At the DFT-r2SCAN level, RbRhSe2 in R-3m shows an electron effective mass m* of 0.35 mₑ.
At the r2SCAN+rVV10 level, RbK2PaS4 in P2/m shows an electron effective mass m* of 9.10 mₑ.
At the DFT-r2SCAN level, AgInNpS4 in Imma shows an electron effective mass m* of 13.00 mₑ.
According to DFT-r2SCAN, ThTa$_2$O$_7$ in C2/m, No. 12 has an electron effective mass m* of 0.94 mₑ.
According to r2SCAN+U, Sr2FeWO6 in P-1 has an electron effective mass m* of 2.10 mₑ.
At the r2SCAN+rVV10 level, LaScTe$_3$ in Pnma, No. 62 shows an electron effective mass m* of 1.30 mₑ.
At the r2SCAN+rVV10 level, MgScInTe3 in Cmcm shows an electron effective mass m* of 0.76 mₑ.
At the r2SCAN+rVV10 level, LiMnO$_4$·3H$_2$O in P6$_3$mc, No. 186 shows an electron effective mass m* of 16.00 mₑ.
According to DFT-r2SCAN, Na$_2$H$_4$Te$_2$O$_7$ in P-1, No. 2 has an electron effective mass m* of 2.50 mₑ.
According to DFT-r2SCAN, beta-ZnP2 in P21/c has an electron effective mass m* of 0.38 mₑ.
At the DFT-r2SCAN level, Na$_6$OCl$_4$ in R-3c, No. 167 shows an electron effective mass m* of 0.42 mₑ.
According to r2SCAN+rVV10, CrPHS in R3m, No. 160 has an electron effective mass m* of 1.20 mₑ.
According to DFT-r2SCAN, MgPtIrO$_6$ in P-31c, No. 163 has an electron effective mass m* of 6.40 mₑ.
At the r2SCAN+rVV10 level, RbAgAuBr$_6$ in P1, No. 1 shows an electron effective mass m* of 5.60 mₑ.
According to r2SCAN+U, PbMn(SO$_4$)$_2$ in P4$_3$2$_1$2, No. 96 has an electron effective mass m* of 3.80 mₑ.
At the DFT-r2SCAN level, TlBa$_2$RuO$_6$ in C2/m, No. 12 shows an electron effective mass m* of 0.34 mₑ.
At the DFT-r2SCAN level, CaLaAl3O7 in P21 shows an electron effective mass m* of 0.56 mₑ.
At the r2SCAN+U+rVV10 level, HgMnBr$_4$ in R-3m, No. 166 shows an electron effective mass m* of 0.49 mₑ.
According to DFT-r2SCAN, InSbO$_4$ in P2$_1$/c, No. 14 has an electron effective mass m* of 0.23 mₑ.
According to r2SCAN+rVV10, C16H34Cu2N8O2PtS4 in P-1 has an electron effective mass m* of 28.00 mₑ.
At the r2SCAN+rVV10 level, CsLiAg2Cl4 in I-42m shows an electron effective mass m* of 0.42 mₑ.
At the DFT-r2SCAN level, Cu$_5$PSe$_4$Cl$_2$ in Amm2, No. 38 shows an electron effective mass m* of 0.26 mₑ.
At the r2SCAN+rVV10 level, TlZrS$_2$Cl in P2$_1$/m, No. 11 shows an electron effective mass m* of 1.10 mₑ.
At the DFT-r2SCAN level, Hf$_2$ON$_2$ in P1, No. 1 shows an electron effective mass m* of 0.67 mₑ.
According to r2SCAN+rVV10, KHgF in P4/nmm, No. 129 has an electron effective mass m* of 0.37 mₑ.
At the r2SCAN+rVV10 level, C$_{11}$H$_9$AgClN$_3$S in P-1, No. 2 shows an electron effective mass m* of 7.50 mₑ.
According to r2SCAN+rVV10, RhPBr$_2$ in P3m1, No. 156 has an electron effective mass m* of 0.52 mₑ.
According to r2SCAN+rVV10, Tl$_2$CdSiS$_4$ in I-42m, No. 121 has an electron effective mass m* of 0.41 mₑ.
At the DFT-r2SCAN level, Ca$_4$CrN$_4$ in Pnma, No. 62 shows an electron effective mass m* of 6.40 mₑ.
At the DFT-r2SCAN level, Zn$_3$Ga$_2$Cr$_{12}$S$_{24}$ in I-4m2, No. 119 shows an electron effective mass m* of 0.49 mₑ.
According to r2SCAN+U, Zn3CoO4 in Pmn21 has an electron effective mass m* of 0.26 mₑ.
At the DFT-r2SCAN level, CsRb3Zn2Pb2 in Pm shows an electron effective mass m* of 0.27 mₑ.